ordered NiGe0.5Si0.5(100) surface (space group P21), 4.6 Å film | DFT (LDA) (remark: doubtful: it includes the strain energy of another functional's geometry) | surface energy 1.15 J/m²
alpha-SnO (space group P4/nmm) | DFT (LDA) (remark: doubtful: so small a gap may close between the k-points) | calculated band gap 0.04 eV; vs experimental value: band gap = 0.7 eV (indirect, approximate)